First-principles data

freestanding (111)-oriented HfO2 thin film 5 cation layers thick, cut from the ferroelectric orthorhombic Pca2_1 phase, polar axis c, with 1 × (O added as a peroxide) on each face per 45 Å² cell | r2SCAN+rVV10 (remark: not checked against measurements) | interlayer spacing between cation layers 1 and 2 (numbered from the positively polarized surface): 2.980 angstrom | interlayer spacing between cation layers 2 and 3 (numbered from the positively polarized surface): 2.959 angstrom | interlayer spacing between cation layers 3 and 4 (numbered from the positively polarized surface): 2.960 angstrom | interlayer spacing between cation layers 4 and 5 (numbered from the positively polarized surface): 2.935 angstrom